Computed values

[r2SCAN] tetragonal ordered Zr0.5Ti3.5AuAg (I4mm, No. 107): volume = 17.6 Å³ per atom
[HSE06] orthorhombic HfV3SiC2 (Cmcm, No. 63): energy of formation = -0.66 eV per atom
[MS2] trigonal ordered Ga0.5Al0.5P0.5As0.5 (P3m1, No. 156): computed band gap = 1.50 eV
[LDA] hexagonal UIrAl (P-62m, No. 189): volume = 17.8 Å³ per atom
[HSE06] WTiSn2Se8 (C2/m) (remark: doubtful: it includes the strain energy of another functional's geometry): energy of formation = -0.51 eV per atom
[HSE06] orthorhombic Co2Pd3Pt3 (Fmmm, No. 69) (remark: not the ground state): computed band gap = 0.00 eV
[PBEsol] hexagonal Ba2PdNiSb2 (P-6m2, No. 187), -1.2% biaxial strain in the (0001) plane: density of states within about 0.2 eV of the Fermi level = 0.841 states/eV per atom, largest spin moment on one atom = 0.000 μB, energy relative to the unstrained cell = 3.771 meV/atom, mean in-plane stress, positive in tension = -1.870 GPa
[HSE06] hexagonal BaCaNH (P6_3mc, No. 186), +1.2% uniaxial strain along [0001]: volume = 19.5 Å³ per atom